First-principles data

According to rev-vdW-DF2, the (011) surface plane of Ni$_{2}$Si (Pnma, #62) (outer planes as cut: Ni2/Ni2/Ni2/Si2 at depths of 0.0/0.3/1.2/1.4 Å, axes: 5.0 × 3.7 × 7.0 Å) (remark: not checked against measurements) has a work function φ of 5.0 eV. Measurements on Ni2Si (Pnma) find a work function of 4.9 eV.